DFT results

r2SCAN meta-GGA gives monoclinic ordered Sn<sub>0.5</sub>Ge<sub>0.25</sub>Si<sub>0.25</sub>O<sub>2</sub> [#10] a total (electronic + ionic) dielectric constant of 13.1. r2SCAN meta-GGA gives the (001) orthorhombic BiGaO<sub>3</sub> surface [#62] (film thickness 10.8 Å) (remark: doubtful: the cells may differ in a second way, such as a distortion that only some of them made, so their differences needn't come from the stated change) a theoretical energy band gap of 2.87 eV. DFT (PBEsol) gives the (110) surface of Ni2GaSi [P4/mmm] (7.9 Å film) a density of electronic states g(E) within roughly 0.2 eV on either side of the Fermi level of 0.512 states/eV per atom. rev-vdW-DF2 predicts that the (10-10) surface of Ti2Ru3Ga [P-3m1] (11.1 Å film) has a theoretical energy band gap of 0.00 eV. r2SCAN+D3(BJ)+SOC gives a neutral Zr-on-Ga antisite (Zr<sub>Ga</sub>) in tetragonal Zr<sub>2</sub>PtGa<sub>2</sub> [#127] (30 atoms per supercell, pure elements as reference) a formation energy of 2.95 eV. DFT (PBEsol) gives I substituting for Cl in AmOCl [P4/nmm] (1 in 8) an energy of substitution of 1.43 eV. DFT (PBEsol) predicts that the (110) tetragonal CoNi<sub>4</sub> surface [#87] (film thickness 3.9 Å) has a net magnetization of 0.95 μ_B/atom. DFT (PBEsol) predicts that a neutral Al-on-In antisite (site 2 of 3) in In3Ga2Al3As8 [Cm] (48-atom cell, from the pure elements) (remark: doubtful: it relaxed to a cell whose proportions differ from the given one's by over 8%) has a formation energy of -0.63 eV.